First-principles data

- vacancy-compensated Gd-doped ZrO2 in the antipolar Pbca structure, 12.5% Gd on cation sites, 3.12% V_O on O sites, film constrained in plane to the (111) net of the polar phase, biaxially strained by -2%, own lowest-energy orientation, alloy modeled by one Zr28Gd4O62 SQS: r2SCAN+rVV10 average volume per cation 34.04 Å3, average in-plane stress (positive = tensile, negative = compressive) -5.5 GPa
- near-interface V_Ga for Si3N4 on polar-face Al0.25Ga0.75N, 3.9 Å into Al0.25Ga0.75N from interface 2, N-polarity (000-1) face of Al0.25Ga0.75N touching Si3N4, 4 bonds to N: HISS (remark: one site in one model; a nearby site is lower; a lower state of another sort isn't counted; the same calculation in HSE06 missed its lab check) ε(0/-1) − E_VBM, Al0.25Ga0.75N 2.15 eV
- wurtzite ZnS with Ca on 4.17% of the cation sites, stress-free, one quasi-random Zn46Ca2S48 cell, single domain: r2SCAN+rVV10 (remark: not checked against measurements) piezoelectric coefficient d33 4.2 pm/V, piezoelectric coefficient d31 -2.3 pm/V, piezoelectric coefficient d15 -5.5 pm/V, d33,f piezo coefficient of a clamped thin film (c-axis direction) 2.48 pm/V
- gas-phase oxidative addition of CH3CH2I to Ir(Me-amd)(CO), giving Ir(Me-amd)(C2H5)I(CO), Me-amd: N,N'-dimethylacetamidinate: ωB97M-V//ωB97X-D3(BJ) (remark: this method missed its lab check on transition metals' reaction enthalpies) enthalpy change of the reaction at 298 K -241.8 kJ/mol, Gibbs free energy of reaction at 100 °C and 1 bar -168.8 kJ/mol, Gibbs free energy of reaction at 200 °C and 1 bar -148.7 kJ/mol, Gibbs free energy of reaction at 300 °C and 1 bar -128.6 kJ/mol, Gibbs free energy of reaction at 400 °C and 1 bar -108.7 kJ/mol
- amorphous In-Ga-Zn-O (In:Ga:Zn = 2:1:3), O atom (bonded to 1 In, 1 Ga and 1 Zn at 1.89 to 2.10 Å), undefected host, quenched structure no. 5: HSE06 on r2SCAN geometries (remark: such values missed their lab check; a learned potential made the glass) ¹⁷O quadrupole coupling constant (C_Q) 5.42 MHz
- BAs (F-43m) with Se on 3.12% of the As sites (1.1×10²¹ cm⁻³), periodic array of neutral dopants, at the undoped r2SCAN lattice, no spin-orbit coupling: HSE06 on r2SCAN geometries (remark: this method missed its lab check) m*e,opt of the undoped host in the RBA at matched carrier density 0.368 m_0, bare plasma energy for the same number of electrons in the rigid bands of the undoped host 2.07 eV
- amorphous InGaZnO4 with an amorphous HfO2 overlayer, O atom (bonded to 3 Ga at 1.87 to 1.92 Å; 3.0 Å from the defect's centre; 4.6 Å into the amorphous InGaZnO4 from the other interface) at an O vacancy (charge +2; 6.5 Å into the amorphous InGaZnO4 from the interface) in a stack: HSE06 ΔSCF (remark: atoms' shifts narrowly missed their lab check; one small model of the interface) ΔBE (O 1s, same atom, with defect minus without) 0.26 eV
- amorphous GaZnO_x (Ga/Zn = 1/5), Zn atom (bonded to 4 O; 3.70 Å from the defect) at interstitial H (charge +1; as a hydroxyl; nearest metals Zn at 2.3 Å, Zn at 2.3 Å, Zn at 2.5 Å, Zn at 2.6 Å and Zn at 2.6 Å): DFT (r2SCAN) (remark: not checked against measurements; a learned potential made the glass; without the cell's charged background, about 0.2 eV higher per unit of positive charge; with the core hole its sign may differ) Zn 1s binding energy shift in the initial-state approximation, relative to the Zn mean in the pristine film 0.53 eV, initial-state Zn 1s core-level shift (CLS) from the same atom's binding energy in the pristine structure -0.03 eV
- divanadium nitride (P-31m), Cr impurity, chemical potentials bounded by the elemental phases or spontaneous vacancy formation, competing compounds not considered: RPBE on r2SCAN geometries (remark: not checked against measurements) activation energy for interstitial diffusion at equilibrium under V-rich conditions, referenced to the most stable site 4.65 eV, activation energy for interstitial diffusion at equilibrium under N-rich conditions, referenced to the most stable site 5.92 eV
- MoOCl4(ads) → MoCl4(ads) + O(ads) on Mo(321) at a B precoverage of 16.2 nm⁻², slab area 1.11 × 10⁻¹⁴ cm² per cell: harmonic transition-state theory on optB88-vdW//rev-vdW-DF2 (remark: the same calculation in rev-vdW-DF2 missed its lab check on clean surfaces' barriers; the search may have missed a lower arrangement of the layer; the barrier may be far too high, as the top wasn't joined to the reactant; no saddle, as the path falls straight to the products; may be too fast, as any rise to the separated fragments isn't counted) log10 of the reactive sticking coefficient at 300 °C 0.0
- Si0.5Ge0.5(100)(2×1) with two Cl per dimer (one on each atom), etch step (*Si)GeCl3 + *Si-Cl → *Si-*Si + GeCl4(g), where the two that stay were already bonded before the step (GeCl4 leaving, with a neighbour's Cl; once the site has reacted with 2 HCl), four-coordinate Ge site, Ge-Cl = 2.15/2.15/2.15 Å and Ge-Si = 2.43 Å in the initial state, 2.43 Å bond dissociates, 1.22 nm² periodic cell: r2SCAN+rVV10 (remark: includes the strain of a crowded layer; its k-points omit Γ, so the gap may be too wide; may include the relief of strain in an etched pit; one random arrangement of the alloy) slab HOMO energy vs. vacuum after reaction, with any gas-phase product removed -6.25 eV, E_LUMO of the reacted slab (E_vac = 0, any gas product removed) -5.12 eV
- H-saturated Si(100)-2×1 (two H per dimer, one on each Si), reaction Si-H* + AlH3(NMe3) → Si-AlH2(NMe3)* + H2 (ligand exchange on a hydrogen-ended surface), simulation box cross-sectional area: 1.18 nm2: HSE06-D3(BJ)//r2SCAN+rVV10 (remark: not checked against measurements) initial-state adsorption energy ΔE_ads (negative if energetically favourable) -0.55 eV, reaction energy with reactants and products at infinite separation -0.71 eV, ΔE (separated reactants → adsorbed products, before desorption) -0.64 eV